dissociative electron attachment to gas-phase IrCl(CO)3 yielding Cl⁻ and Ir(CO)3 | ωB97M-V//ωB97X-D3(BJ) (remark: not checked against measurements) | thermochemical threshold at 0 K: 0.46 eV
gas-phase dissociative electron attachment e⁻ + SiMe3(iBu) → SiMe3 + iBu⁻ | B2GP-PLYP-D3(BJ)//ωB97X-D3(BJ) (remark: not checked against measurements) | thermochemical threshold at 0 K: 3.73 eV